First-principles data

A Ge-on-Ga substitution (4-fold site) in FeGa4Sr (space group Pmma, orthorhombic) (1-in-16 replacement) was studied in PBEsol (remark: doubtful: a label or description may not fit the structure that was computed), where its total spin moment per cell equals 1.239 Bohr magnetons. Within revTPSS, a Cd-on-La substitution in La2O12W3 (space group C2/c, monoclinic) (1-in-4 replacement) is found to have a total spin moment per cell of 1 Bohr magnetons and a maximum spin magnetic moment on a single atom of 0.510 Bohr magnetons. Within r2SCAN, a neutral vanadium monovacancy in AgF6V (space group P4_2/mcm, tetragonal) (32-atom supercell) is found to have a total spin moment per cell of 1 Bohr magnetons and a maximum spin magnetic moment on a single atom of 0.358 Bohr magnetons. A Nb-on-Sc substitution in hexagonal delafossite CuO2Sc (1-in-8 replacement) was studied in AK13, where its total spin moment per cell equals 2.001 Bohr magnetons and its maximum spin magnetic moment on a single atom equals 1.592 Bohr magnetons.